Simulation summary

## pristine W(110), reaction C5HF6O2* + H2 → Hhfac + H* at a full inhibitor layer of hexafluoroacetylacetone (enol) (bound by Hhfac → C5HO2F6* + ½ H2; 2.0 per nm²), 1.48 nm² cell, gas at 10 Pa
transition-state theory on r2SCAN+rVV10 results
remark: this method missed its lab check on layers' densities and losses
log10(k_rev/s⁻¹) at 250 °C: 8.8
E_a,des of the gaseous product at 250 °C (Arrhenius): 3.39 eV
log10 of the product desorption prefactor in s⁻¹ (250 °C): 19.9
log10 k_des (k_des in s⁻¹) for the gaseous product at 250 °C: -12.7
log10 of the reaction probability at 250 °C: -31.6